We ran DD-r²SCANH with spin-orbit coupling on CsLuO2 (P63/mmc, hexagonal) and found that its lowest direct band-to-band transition energy minus band gap in DD-r2SCANH is 0.42 eV.
We ran DD-r²SCANH on Ca5Si2N6 (C2/m, monoclinic) and found that its lowest direct band-to-band transition energy minus band gap in DD-r2SCANH is 0.34 eV.
We ran DD-r²SCANH with spin-orbit coupling on tetragonal WO3 (P4/ncc) and found that its lowest direct band-to-band transition energy minus band gap in DD-r2SCANH is 0.00 eV.
We ran DD-r²SCANH with spin-orbit coupling on MgZrF6 (R-3, rhombohedral) and found that its lowest direct band-to-band transition energy minus band gap in DD-r2SCANH is 0.00 eV.
When KGaH3 (P21/c) is calculated with DD-r²SCANH with spin-orbit coupling, the lowest direct band-to-band transition energy minus band gap in DD-r2SCANH is 0.25 eV.
When Bi2S3 (R-3m, rhombohedral) is calculated with DD-r²SCANH with spin-orbit coupling, the lowest direct band-to-band transition energy minus band gap in DD-r2SCANH is 0.11 eV.
When KYZnTe3 (Cmcm) is calculated with DD-r²SCANH with spin-orbit coupling, the lowest direct band-to-band transition energy minus band gap in DD-r2SCANH is 0.06 eV.
We ran DD-r²SCANH with spin-orbit coupling on Cs2GeSe3 (C2/m) and found that its lowest direct band-to-band transition energy minus band gap in DD-r2SCANH is 0.08 eV.